DFT results

1. Bi2Si3O9 (space group P63/m), (0001) surface: r2SCAN surface energy γ 0.47 J/m²
2. CuSb(11-22) surface (space group #194): r2SCAN surface energy γ 0.64 J/m²